Compound & Symmetry & System & Method & Energy relative to the unstrained cell [meV/atom] & Mean in-plane stress, positive in tension [GPa] \\
\hline
Ag1 O4 P1 Zn1 & I$\bar{4}$ & +1.6% biaxial strain in the (001) plane, other dimensions held & r²SCAN+D3(BJ) & 3.921 & 2.714 \\
SnCdTe2 & P3m1 & +3% biaxial strain in the (0001) plane & LDA & 9.897 & 1.521 \\